- magnesium zirconium oxide (MgZr2O5) (Cmcm): PBE energy of formation -3.26 eV/atom
- Sb2SSeI2 (Pmn21), +5.4% shear strain between [100] and [001]: GLLB-SC theoretical smallest direct gap 2.529 eV
- SnGe6C (Pm): PBE mean distance from the C site to its 4 nearest neighbours 2.187 Å
- Cs2Ge2Br3I3 (Pmmm), at 1.5 GPa: HSE06@PBE theoretical smallest direct gap 0.793 eV
- In2GaAlAs2P2 (Pmm2), +3% shear strain between [100] and [010]: LDA mean distance to the nearest neighbour 2.438 Å, shortest distance from Al to its first shell of neighbours 2.384 Å, longest distance from Al to its first shell of neighbours 2.445 Å
- BiVAs2Cl2 (Pm), in the LuVAs2Cl2 lattice: PBE net moment 0.31 μB/atom
- barium strontium hafnium oxide (BaSrHf2O6) (R3m): PBE (remark: doubtful) energy of formation -3.39 eV/atom
- potassium scandium titanium oxide (KScTi2O6) (Amm2), under 10 GPa: PBE mean electron mass 1.55 m_e
- Au-Cu compound Au2Cu (P-3m1), +1.5% (0001) biaxial strain, out-of-plane dimension fixed: PBE density of states within about 0.2 eV of the Fermi level 0.296 states/eV per atom, mean Fermi velocity 11.19 10⁵ m/s, energy relative to the unstrained cell 5.493 meV/atom
- aluminum nitride (AlN), ε_[11-20] = -0.75%, uniaxial: PBEsol theoretical smallest direct gap 4.115 eV; vs experiment: unstrained AlN (2H, P63mc): band gap = 6.2 eV (direct)
- lanthanum yttrium niobium oxide (LaYNb2O8) (C2): MACE-MPA-0+D3(BJ) (machine-learned potential) bulk modulus 130 GPa
- SnSi3O8 (C2): PBE (remark: doubtful) hole mass (harmonic mean over directions) 4.828 m_e
- potassium lithium niobium oxide (KLiNb2O6) (C2), +2.4% (001) biaxial strain, out-of-plane dimension fixed: PET-MAD-S 1.6 (machine-learned potential) energy relative to the unstrained cell 11.22 meV/atom, mean in-plane stress, positive in tension 5.133 GPa
- ZrTaGe2 (R-3m): PBE energy of formation -0.34 eV/atom
- LiTa2S4, sheet: revPBE density of states within about 0.2 eV of the Fermi level 0.349 states/eV per atom
- Bi2Te3, sheet: PET-OMAD-S (machine-learned potential) energy of formation -0.21 eV/atom
- Ag-Cu-Sn compound Ag3Cu3Sn2 (Pmm2), (001) in-plane biaxial strain of -1.5%: PBEsol density of states within about 0.2 eV of the Fermi level 0.284 states/eV per atom, energy relative to the unstrained cell 2.344 meV/atom, mean in-plane stress, positive in tension -1.153 GPa
- Na10GdSn12 (I-43m): PBE+U net moment 0.31 μB/atom
- ZnGe4S5 (I4/mmm), at 2 GPa: PBEsol volume 17.9 Å³/atom
- barium lanthanum tantalum oxide (Ba2LaTaO6) (P4/mmm): r²SCAN volume 16.7 Å³/atom
- tin platinum telluride (Sn4PtTe10) (P-3m1), under 2 GPa: rev-vdW-DF2 density of states within about 0.4 eV of the Fermi level 0.533 states/eV per atom
- Co-Ni-Ru compound Co2Ni2Ru (R-3m): PBEsol (remark: not the ground state) density 10.04 g/cm³, mean distance to the nearest neighbour 2.457 Å, lattice constant a 2.522 Å, lattice constant c 30.30 Å, mean distance from the Ru site to its 12 nearest neighbours 2.537 Å
- nickel vanadium bismuth oxide (NiVBiO6) (Cc): RPBE (remark: doubtful: it includes the strain energy of another functional's geometry) energy of formation -1.15 eV/atom
- Ta2WCN2 (Amm2), +2.4% biaxial strain in the (100) plane: PBE theoretical band gap 0.00 eV